Calculated properties

Task: estimate the r2SCAN+rVV10 result for lead pyrosulfate (space group P1̄).
Answer: calculated least direct gap 5.44 eV

Task: estimate the DFT-HSE06 result for LiCu3ZrS4 (space group P-43m).
Answer: calculated least direct gap 3.22 eV, density 3.86 g/cm³ and energy above competing phases 27 meV/atom